{"compound": "VRuAgZn", "space_group": "F-43m", "system": "on the lattice of VRuRhZn", "method": "HSE06", "calculated band gap Eg [eV]": 0.0}
{"compound": "BaTiTa2O8", "space_group": "C2/m", "system": "on the lattice of BaTiV2O8", "method": "HSE06", "calculated band gap Eg [eV]": 4.7}
{"compound": "CaLaRuNi", "space_group": "Amm2", "method": "PBEsol", "calculated band gap Eg [eV]": 0.0}
{"compound": "ordered Cd0.5Hg0.25Zn0.25S", "space_group": "R3m", "system": "+2% uniaxial strain along [1-100]", "method": "evGW0@r²SCAN", "calculated band gap Eg [eV]": 1.5}